FeAlGe in P4₂/mmc was studied in SevenNet-0 (machine-learned potential), where its ΔE relative to P4/nmm equals 45.35 meV per atom.

ZrS in P6₃mc was studied in r²SCAN, where its ΔE relative to P4/nmm equals 382.8 meV per atom.